harmonic transition-state theory on RPBE//rev-vdW-DF2 run on *Ti(CH3)Cl3 → *Ti(CH2)Cl3 + *H on C54-TiSi2(111) (Si-terminated) finished: log10 of the forward rate constant in s⁻¹ (200 °C) = 1.1, log10 of the forward rate constant in s⁻¹ (300 °C) = 3.1, log10 of the forward rate constant in s⁻¹ (400 °C) = 4.6, log10 of the backward rate constant in s⁻¹ (300 °C, per site at unit coverages) = 5.3, log10 of the reaction probability per collision from the gas (300 °C) = -16.3
r²SCAN+rVV10 run on W-doped polar orthorhombic (Pca2_1) Hf0.5Zr0.5O2 with W on 12.5% of the cation sites and compensating vacancies on 6.25% of the cation sites, zero stress, single Zr14Hf12W4O64 SQS, homogeneous polarization switching via Pbcm, O ions crossing the cation planes (remark: the polar phase is strongly distorted; the band's highest image may be no saddle) finished: volume per cation site (at the transition state) = 32.76 Å³, calculated band gap (at the transition state) = 2.29 eV